Calculated properties

crystal; system; functional; remark; E_b relative to 2 free F atoms (positive if bound), at fixed charge q = -2 [eV]
O vacancy decorated with 2 F atoms in the interfacial region of Al₂O₃ on cation-terminated In₀.₅Ga₀.₅As(001); 0.1 Å deep in In₀.₅Ga₀.₅As, from interface 1 at its cation-terminated top (001) face bordering Al₂O₃; HISS; "one site in one model; not checked against measurements"; 11.35